First-principles data

c-SrTiO3:Cl (Pm-3m) with Cl_O on 4.17% of O sites, 2.1×10²¹ cm⁻³, periodically repeated neutral dopants, lattice constants fixed at the undoped r2SCAN values, no SOC
functional: LAK on r2SCAN geometries
remark: the same calculation in HSE06 missed its lab check; forms that distort the whole host were lower
computed doping-induced band gap change between the host-like band edges: 0.133 eV

isolated Mn adatom on single-layer MoTe2
functional: r2SCAN+rVV10
distance to the closest Te atom at the energetically most favorable site: 2.77 Å
adatom height at the lowest-energy site, relative to the outermost atom of the clean surface: 1.79 Å
q_Bader at the most stable adsorption site: 0.61 e
adatom spin moment magnitude (Hirshfeld) at the preferred adsorption site: 5.28 μ_B

cubic Y2O3, zirconium-for-yttrium substitution, Y site, CN = 6 (O), d_avg = 2.28 Å, M = 0 μB (q = +1), 1 μB (q = 0), metastable at q = +1
functional: DD-r2SCAN
remark: such values missed their lab check
vertical excitation energy from the defect level to the CBM, initial charge state 0: 2.32 eV

the third transition state in the aqueous cleavage of the Si-Sb bond of SiH2(OH)-SbH2 (a cluster model of antimony-doped silicon) by NH2O⁻, 3 further explicit waters, etchant at 1 mol/L, associative path; at this point: H transfer
functional: B3LYP-D4/C-PCM
r(Si–Sb_leaving): 4.318 Å
imaginary-mode frequency ν_i (magnitude): 1248 cm^-1

amorphous In-Ga oxide (In:Ga = 1:1), O atom (bonded to 1 In and 2 Ga; 3.62 Å from the defect) at an O vacancy with one H 3.3 Å away (charge -1; as H on metal; the missing O was bonded to 1 In and 2 Ga; the metals nearest to the vacant site are In at 1.5 Å, Ga at 1.7 Å, Ga at 2.7 Å, Ga at 3.5 Å and In at 3.7 Å)
functional: LAK on r2SCAN geometries
remark: such values missed their lab check; a learned potential made the glass; metals trap two of the electrons, and in HSE06 such forms are almost never as stable as charge +1
¹⁷O QCC (C_Q): 5.20 MHz

amorphous Ga-Zn oxide (Ga:Zn = 2:1), Zn atom (bonded to 4 O; 3.28 Å from the defect) at interstitial H (charge -1; as H on metal; nearest metals Ga at 1.6 Å, Zn at 2.1 Å, Ga at 2.3 Å, Ga at 2.9 Å and Ga at 3.1 Å)
functional: r2SCAN
remark: such values missed their lab check; a learned potential made the glass; usually not the lowest form at this charge; includes a lasting rearrangement of the glass
QCC C_Q for Zn-67: 29.6 MHz
EFG tensor asymmetry: 0.54

nearest-neighbor N_Se–N_Se pair on opposite sides of a free-standing 2H-MoSe2 monolayer
functional: HSE06
remark: a lower bound, as the guest's own compounds aren't counted; not checked against measurements
E^f(q = 0) at the Mo-rich limit, N chemical potential set by gaseous N2: 0.92 eV
E^f(q = 0) at the Se-rich limit, N chemical potential set by gaseous N2: 3.23 eV

clean AlAs(110), reaction GeH4(g) → GeH3* + H* (dissociative adsorption; GeH3 goes to the Al atom and H to the As atom) at two bonded surface atoms (bare Al and bare As), 1.36 nm² cell
functional: transition-state theory on r2SCAN+rVV10
remark: this method missed its lab check on barriers
base-10 logarithm of the forward reaction rate (s⁻¹ per vacant site) for the gaseous reactant at 1 Torr and 400 °C: -1.2
base-10 logarithm of the forward reaction rate (s⁻¹ per vacant site) for the gaseous reactant at 1 Torr and 550 °C: -0.3
base-10 logarithm of the forward reaction rate (s⁻¹ per vacant site) for the gaseous reactant at 1 Torr and 700 °C: 0.4
log10 of the first-order rate constant in s⁻¹ for barrier crossing from the adsorbed state at 400 °C: 5.0
log10 of the first-order rate constant in s⁻¹ for barrier crossing from the adsorbed state at 550 °C: 6.4
log10 of the first-order rate constant in s⁻¹ for barrier crossing from the adsorbed state at 700 °C: 7.4

bare GaN(10-10), ordered monolayer of the thiol C4H10S (R-SH → RS* + H*, R = butyl, H* on a surface anion), 4.06 molecules per nm², 2 per cell
functional: BEEF-vdW on rev-vdW-DF2 geometries
remark: this kind of calculation missed its lab check; such changes were mostly too negative
coating-induced vacuum level shift without band bending: -0.75 eV

Ge-S bond oxidation in an aqueous medium with H2O2 as the oxidizing agent (GeS2 represented by a GeH2(OH)-SGeH3 cluster), 3 more waters included explicitly, 1 mol dm⁻³ etchant, oxidation proceeds stepwise
functional: ωB97M-V/SMD//B3LYP-D4
remark: this method missed its lab check
electronic energy of the first intermediate relative to the separated reactants (with the bond whole after the oxidant has split): -87.2 kJ/mol
second-step (2 H transfers) transition-state electronic energy relative to the reactants at infinite separation: -85.1 kJ/mol

gas-phase dissociative electron attachment e⁻ + TaCl3(OiPr)2 → TaCl2(OiPr)2⁻ + Cl
functional: PBE0-D3(BJ)//ωB97X-D3(BJ)
remark: not checked against measurements
minimum energy thermochemically required for the reaction at 0 K: 3.09 eV

second intermediate in the aqueous cleavage of the Ge-O bond of GeF3-OSi(OH)3 (a cluster model of a silicate of Ge) by H3PO4, 3 further explicit waters, etchant at 1 mol/L, associative path; at this point: adduct
functional: B3LYP-D4/C-PCM
r(Ge–O_leaving): 1.756 Å

NO adsorbed on Ir(100)
functional: RPBE//rev-vdW-DF2
remark: the same calculation in rev-vdW-DF2 missed its lab check on binding energies
ΔG_ads (harmonic approximation, 200 °C, 10 Pa): -0.77 eV
ΔG_ads (harmonic approximation, 300 °C, 10 Pa): -0.52 eV
ΔG_ads (harmonic approximation, 400 °C, 10 Pa): -0.28 eV

beta-Ga2O3 in C2/m, selenium-for-oxygen substitution, charge +1, spin 1/2, on the O site with 3 Ga at a mean 1.91 Å, about C1 symmetry, nucleus: Ga with 4 O at 1.82 to 1.88 Å, 2.99 Å from the atom with the most spin
functional: PBEsol on HSE06 geometries
remark: this charge is never the stable one; the isotropic part lacks core polarization
A_iso(⁶⁹Ga): -29.0 MHz
dipolar hyperfine coupling T(⁶⁹Ga) (A∥ = A_iso + 2T): -0.59 MHz

cubic Si in Fd-3m, substitutional Re on the Si site at the interstitial-type Frank partial dislocation, Burgers vector 1/3⟨111⟩, line along ⟨110⟩, fault plane (111), core structure: 5/7 ring, with every atom fourfold, one defect per 15.4 Å of line
functional: HSE06 on r2SCAN geometries
remark: the same calculation in r2SCAN missed its lab check
binding energy to the dislocation (positive = attractive) at a Fermi level 0.19 eV above the VBM: 1.47 eV
binding energy to the dislocation (positive = attractive) at a Fermi level 0.8 eV above the VBM: 1.48 eV

gas-phase dissociation Ni(vtms)(CO)3 → Ni(vtms)(CO)2 + CO, vtms: vinyltrimethylsilane
functional: r2SCAN-D4//ωB97X-D3(BJ)
remark: not checked against measurements
energy required to break the bond at T = 0 K: 0.94 eV

orthorhombic nickel silicide NiSi in Pnma, suspended (010)-oriented film, 1.17 nm in thickness,, 7 atomic layers thick, top surface covered by an ordered chlorine overlayer at 3.5 atoms nm⁻², T = 300 K, current ∥ [100]
functional: PBEsol on rescaled r2SCAN geometries
remark: not checked against measurements
width-normalized ballistic conductance at ΔE_F = -0.2 eV: 7.31 G₀/nm
width-normalized ballistic conductance at ΔE_F = -0.1 eV: 7.70 G₀/nm
width-normalized ballistic conductance at ΔE_F = +0.1 eV: 8.90 G₀/nm
width-normalized ballistic conductance at ΔE_F = +0.2 eV: 8.53 G₀/nm

cubic ordered Ga0.25Al0.75P in P-43m, bismuth-for-aluminum substitution, atomically ordered alloy
functional: DD-RSH-CAM
luminescence band width at 300 K for capture of a hole by the defect with charge 0: 0.24 eV

MoOF4(ads) → MoF4(ads) + O(ads) on Mo(110) at a Si precoverage of 10.7 nm⁻², simulation cell of 1.12 nm² in the surface plane
functional: rev-vdW-DF2
remark: this method missed its lab check on clean surfaces' barriers; the path may rise further; only an estimate, as no saddle converged; further bonds break past the saddle
intrinsic activation energy of the surface step, from the adsorbed reactant: 0.28 eV
E_TS − E(gas-phase reactant): -0.54 eV

amorphous Ga-Zn oxide (Ga:Zn = 1:1), O atom (of a hydroxyl; neighbours Ga at 1.87 Å (which has 4 O), Zn at 2.04 Å (4 O); H at 0.967 Å; 0.97 Å from the defect) at an O vacancy holding two H (charge +2; as one H on metal and a hydroxyl; the missing O was bonded to 2 Ga and 1 Zn; nearest metals Zn at 1.7 Å, Ga at 1.8 Å, Ga at 3.0 Å, Ga at 3.1 Å and Ga at 3.6 Å)
functional: r2SCAN
remark: such values missed their lab check; a learned potential made the glass; includes a lasting rearrangement of the glass; the sign means little, as η is near 1
¹⁷O QCC (C_Q): 7.10 MHz
EFG tensor asymmetry: 0.87

the reaction CHNH2* → CHNH* + H* on Al-terminated D023-ZrAl3(110)
functional: RPBE//rev-vdW-DF2
intrinsic activation energy of the surface step, from the adsorbed reactant: 1.09 eV

h-BN in P63/mmc, interstitial H, net spin 0 μB at charge +1 and 1 μB at charge 0
functional: r2SCAN
remark: one charge is never the lowest (negative U)
mass-weighted displacement ΔQ between charge states +1 and 0: 2.30 amu^½ Å
maximum ionic displacement between the +1 and 0 charge states: 0.57 Å

zinc oxide ZnO, molybdenum-for-zinc substitution, charge state +2, 2 unpaired electrons, free-carrier scattering neglected, defect concentration 1 × 10²⁰ cm⁻³
functional: r2SCAN + T-matrix and Boltzmann transport
remark: this method missed its lab check on dopants that give free carriers; the defect's scattering is probably a little low; leaves out scattering by the defect's spin or reorientation; the longest shear waves are probably too slow; rough, as an atom is too loosely held to be harmonic; its structure depends on the supercell's size
defect contribution to the mean phonon scattering rate at 0.5 THz: 0.27 ns⁻¹
defect contribution to the mean phonon scattering rate at 1 THz: 14 ns⁻¹

transition state of the gas-phase protolysis MoH2(EtCp)2 + N2H4 → MoH2(NH2NH)(EtCp) + EtCpH, singlet path; EtCpH: 1-ethylcyclopentadiene
functional: ωB97X-D3(BJ)
forming H–C bond length: 1.35 Å
Mayer bond order of the forming H-C bond: 0.54

V_O–2H complex near the interface of a-HfO2 on a-SiO2, at a depth of 2.0 Å in amorphous HfO2 from interface 1
functional: HISS
remark: one site in one model; the defect moves or rebonds away from this site; a lower structure may be missing; not checked against measurements
passivation energy with respect to molecular H2 for E_F at midgap of amorphous HfO2 (exothermic < 0): -0.17 eV

trigonal Pd-Al compound Pd2Al3 in P-3m1, suspended 1.2 nm diameter [2-1-10]-oriented nanowire, 30-atom Al18Pd12 repeat unit
functional: PBEsol on rescaled r2SCAN geometries
remark: this method missed its lab check on elements' work functions
workfunction ϕ: 4.34 eV

clean Co(0001), B atom (in B2H5; bonded to 3 H and B, and to 3 Co of the surface) of the adsorbed product of the step B2H6 → H* + B2H5* (B2H6 dissociates at its B-H bond), θ = 1.19 nm⁻²
functional: RPBE ΔSCF on r2SCAN+rVV10 geometries
remark: not checked against measurements; the product may have lower forms
vacuum-referenced B 1s binding-energy shift (work function of the adsorbate-free surface added) vs. gas-phase B2H6 (B bonded to 4 H and B): -2.42 eV

β-Si3N4 (0001) facet functionalized with NH2 at 6.0/nm² and NH at 6.0/nm², N atom (in C6H18N3Zr; bonded to 2 H and Zr; accepting an H bond from N) of the adsorbed product of the step N-Zr(NEtMe)3* + NH3 → N-Zr(NH2)(NEtMe)2* + HNEtMe (earlier: Zr(NEtMe)4 binds at N-H and loses NEtMe as HNEtMe), θ = 0.67 nm⁻²
functional: r2SCAN+rVV10
remark: the product may have lower forms
d_N-H: 1.01 Å
d_N-Zr: 2.13 Å
length of the hydrogen bond accepted from nitrogen, measured between H and the acceptor: 2.07 Å
Δz above the uppermost heavy atom of the adsorbate-free surface: 2.2 Å

Sc-substituted m-phase HfO2 (P21/c) with a Sc cation fraction of 6.25% and a compensating O-vacancy fraction of 1.56%, on a (111) polar-phase template at +1% epitaxial strain, in its own energetically favored orientation, one Hf30Sc2O63 quasirandom configuration
functional: LDA
remark: not checked against measurements
ΔE relative to the polar Pca2_1 film: 24.9 meV per formula unit

cubic ordered Ga0.75Al0.25P in P-43m, manganese interstitial defect, atomically ordered alloy
functional: DD-RSH-CAM
remark: this charge state isn't settled
r_min(Mn–P), charge state q = +2: 2.43 Å
r_min(Mn–P), charge state q = +1: 2.42 Å
r_min(Mn–P), charge state q = 0: 2.43 Å
r_min(Mn–P), charge state q = -1: 2.44 Å

zinc selenide ZnSe, rhodium-for-zinc substitution
functional: HSE06
r_min(Rh–Se), charge state q = +1: 2.41 Å
off-center distance of the Rh dopant, charge state +1: 0.03 Å
r_min(Rh–Se), charge state q = 0: 2.49 Å
off-center distance of the Rh dopant, charge state 0: 0.04 Å
r_min(Rh–Se), charge state q = -1: 2.45 Å
off-center distance of the Rh dopant, charge state -1: 0.29 Å

bare monoclinic HfO2(001), surface Hf atom (bonded to 4 O, and to O of the adsorbate; 0.9 Å below the adsorbate-free surface's top heavy atom) beside reacted HCOOH (split into CHO2 (on Hf) and H (on O)), coverage 0.95 per nm²
functional: r2SCAN on r2SCAN+rVV10 geometries
remark: the surface is metastable, as it has a lower form; other products may be lower
initial-state Bader charge of Hf (no core hole): 2.57 e
net Bader charge of the core-ionized hafnium atom, core-hole charge included: 2.72 e